## niobium titanium oxide (NbTi3O8) in Immm, orthorhombic, neutral O vacancy (site 2 of 3), 36-site supercell, all Δμ = 0 relative to the elemental phases
HSE06 results
remark: doubtful: it includes the strain energy of another functional's geometry
formation enthalpy: 5.73 eV

## Si (elemental silicon) in P2221, orthorhombic, neutral Si vacancy (site 5 of 7), 72-site supercell, all Δμ = 0 relative to the elemental phases
Tersoff (force field) results
formation enthalpy: 4.17 eV